Calculated properties

Compound & Case & Theory & Remark & Log10 of the equilibrium fractional coverage by the intact molecule, ignoring reactions (250 °C) \\
\hline
non-crystalline SiO$_{2}$ with 4.1 surface OH groups per square nanometer & tetrakis(dimethylamido)hafnium adsorbed on a full inhibitor layer of HCOOH (bound by HCOOH + OH* → CHO2* + H2O; 4.1 per nm²), less one molecule per cell,, surface cell area 1.45 nm², p = 10 Pa & transition-state theory on r2SCAN+rVV10 & not checked against measurements; one patch of a glass that a learned potential made; the slab has a lower form; with estimated vibrations & -8.6 \\